Within r2SCAN+rVV10, the reaction SiH3* → SiH2* + H* (decomposition of an adsorbed fragment; the group's H moves to a surface Si atom that is three or more bonds from its site) at the two atoms of one dimer (Si-SiH3 and Si-H) on otherwise clean Si(001) 2×1 surface with one C atom in the nearest equivalent outermost-layer site not bonded to the site (2.36 nm² surface cell) (remark: a bare dimer is flat rather than buckled in some state; a structure isn't fully relaxed; its electronic state is in doubt) is found to have a d(H–Si) at the TS (bond formed) of 1.66 Å, a R(Si-H) in the transition-state geometry, bond broken of 1.99 Å and a lower bound on the imaginary frequency of the transition state of 864 cm-1.